Simulation summary

r2SCAN+rVV10 with HSE06 band edges gives the defect chalcopyrite ZnIn2Se4(100)/cubic InP(100) heterojunction a valence band discontinuity ΔEv (positive if higher in ZnIn2Se4) of -0.281 eV and a conduction band discontinuity ΔEc (positive if higher in ZnIn2Se4) of 0.153 eV.